Calculated properties

When SrZn2TiTaN5 [Cc] is calculated with HSE06, the mean atomic volume is 14.7 Å³/atom. When a (0001)-oriented Fe$_{2}$MgO$_{6}$Pd surface [R3] is calculated with r2SCAN+U, the γ$_{surf}$ is 1.35 J/m².